Simulation summary

According to RPBE, the interstitially N-doped Σ9 (114)[1-10] symmetric tilt GB of bcc Mo (one N atom per 0.21 nm² of GB area, tension normal to the GB at 0 K, lateral lattice parameters fixed, 36-site bicrystal, minimum width 4.5 Å, GB spacing 14 Å) (remark: not checked against measurements; usually a few % past an instability) has an ideal strength in tension, taken as the highest normal stress of 26.2 GPa. According to HSE06 on r²SCAN geometries, GaAs in F-43m (in tension along [221], other stresses relaxed) (remark: the same calculation in r2SCAN missed its lab check) has an estimated ideal tensile strength σ_ideal at the r2SCAN peak-stress strain of 13.3 GPa. At the RPBE level, aluminum nitride in P63mc, no. 186 (wurtzite-type, uniaxial tension along [0001] superimposed on a constant 8 GPa hydrostatic pressure, other stresses relaxed, stress and strain excluding the hydrostatic preload) (remark: not checked against measurements) shows a tensile σ_ideal (first true-stress peak) of 45.5 GPa and an engineering strain at the peak of the tensile stress–strain curve of 17.5 %. At the RPBE level, a perfect crystal of fcc Cu (pulled normal to (113) at 0 K with the lateral lattice held and no shear, in its smallest cell, which allows no slip) (remark: not checked against measurements) shows an ideal strength in tension, taken as the highest normal stress of 17.5 GPa. At the r2SCAN level, tantalum nitride in Fm-3m, no. 225 (tensile axis ∥ [100], all other σij = 0) (remark: this method missed its lab check; in r2SCAN the structure is unstable, or nearly so, even before it's strained; earlier instabilities weren't tested) shows a tensile σ_ideal (first true-stress peak) of 28.1 GPa and a theoretical strength as a fraction of the modulus of elasticity E of 0.039. At the RPBE level, an ordered alloy with selenium at a site fraction x = 1/16 on the silicon sublattice of silicon in Fd-3m, no. 227 (charge-neutral Si15Se cell with F-43m symmetry, under [111] uniaxial tensile stress, remaining stresses zero) (remark: not checked against measurements; the structure may change to another form before the highest stress; earlier instabilities weren't tested) shows a tensile σ_ideal (first true-stress peak) of 12.6 GPa, an engineering strain at the peak of the tensile stress–strain curve of 15.9 % and a solute-induced relative change in the host's ideal strength in tension of -31.2 %.